DFT results

## C10H16O2 in Cc
r²SCAN+rVV10 results
valence-band separation Ev1 − Ev2: 0.03 eV

## CaCu₃Al₅ in Cmcm, orthorhombic
r²SCAN results
heat of formation: -0.3 eV per atom

## Li2PaTiS4 in P2/m
r²SCAN results
magnetization M: 0.0 μB/atom

## La2MnZnC in P4/mmm
r²SCAN results
log-log slope of magnetic moment versus volume: 0.85
bulk modulus under hydrostatic loading: 69.7 GPa

## K₃TiCl₆ in P2₁/c, monoclinic
r²SCAN+U+rVV10 shifted to the HSE06 gap results
refractive index at 589 nm at 37° to the c axis: 1.72
real part of the refractive index for E ∥ b at 589 nm: 1.72
index of refraction at 589 nm along a principal axis tilted 19° from a: 1.75

## CaY2Sc in P4/mmm
r²SCAN results
Re(ε) at 633 nm: -7.0
imaginary part of the dielectric constant at a wavelength of 633 nm: 15

## Y₁₁Zn₄Al₉ in Cmmm, orthorhombic
r²SCAN results
lightness (L*): 79
a* value: 2
b*: 0.00
chroma C*: 2

## ZnGa₂Al₃ in P-1, triclinic
r²SCAN results
remark: metallic, and in good metals electrons carry most of the heat
ratio of bulk modulus to shear modulus: 4.52
P-wave velocity VP: 4.53 km/s
shear wave velocity: 1.87 km/s
mean sound velocity vm: 2.12 km/s
Debye temperature TD: 250 K
minimum phonon thermal conductivity: 0.72 W/mK

## Au2ZrSn in I4/mmm
r²SCAN results
ε″ (interband, 0.5 eV): 26
ε″ (interband, 0.75 eV): 27
ε″ (interband, 1 eV): 27
ε″ (interband, 1.25 eV): 28
ε″ (interband, 1.5 eV): 24
ε″ (interband, 2 eV): 28

## VCo₂Zn in Fm-3m, cubic
r²SCAN results
mean atomic volume: 12 A^3/atom

## CsKRuO4 in P21/m
r²SCAN results
heat of formation: -1.5 eV per atom

## LiLu₂IrO₆ in P2₁/c, monoclinic, 193Ir nuclear gamma resonance (NGR) spectrum
r²SCAN results
Ir Mössbauer isomer shift with respect to iridium metal: 0.04 mm/s

## MnFe₃As₄ in Pm, monoclinic
r²SCAN results
elastic constant C46: 4.6 GPa

## Mg₅Ag in P4/mmm, tetragonal
r²SCAN results
number of electrons in occupied 4d states per Ag atom: 9.9
occupied Ag 4d band center relative to the Fermi level: -5.53 eV

## CuTa₂F₁₂ in P-1, triclinic
HSE results
theoretical direct gap Eg^dir: 4.98 eV
theoretical E_gap with SO coupling: 4.97 eV

## TiCuSn₄ in P4/mcc, tetragonal
r²SCAN results
mean atomic volume: 21 A^3/atom

## GdRuSi in P4/nmm, tetragonal
r²SCAN results
G: 60.0 GPa
Young's modulus E: 150 GPa
ν: 0.25
ρ_calc: 8.08 g/cm³
bulk modulus under hydrostatic loading: 95.0 GPa
AU: 0.81

## MgPd₃Sb in P2/m, monoclinic
r²SCAN results
magnitude of e²qQ/h at the Sb site: 182 MHz
highest Sb NQR frequency: 50.0 MHz

## Cu₁₄ZnGa in Amm2, orthorhombic
r²SCAN results
number of electrons in occupied 4p states per Ga atom: 3.1
occupied Ga 4p band center relative to the Fermi level: -4.30 eV

## Ba₂Sr₁₃ in P-1, triclinic
r²SCAN results
elastic constant C11: 19.1 GPa
elastic constant C12: 6.6 GPa
elastic constant C13: 6.8 GPa
elastic constant C22: 17.9 GPa
elastic constant C23: 9.3 GPa
elastic constant C33: 17.0 GPa

## InGa₂Sn₂ in P4/mbm, tetragonal
r²SCAN results
lightness (L*): 94
a* value: 0.00
b*: 0.00
chroma C*: 0.00

## SrZnF4 in Cmc21
r²SCAN results
heat of formation: -3.4 eV per atom

## ordered Ga₀.₅Al₀.₅Br₂ in Pnna, orthorhombic
r²SCAN+rVV10 results
n-type DOS effective mass: 2.0 m_e
effective conduction band density of states (300 K): 6.9e+19 cm⁻³
CB1–CB2 separation: 0.00 eV
mh: 3.5 m_e
effective hole mass for density of states calculations: 6.3 m_e
300 K effective density of valence-band states NV: 4e+20 cm⁻³

## Ni₇Ge in Fm-3m, cubic
r²SCAN results
D(EF): 0.85 per eV per atom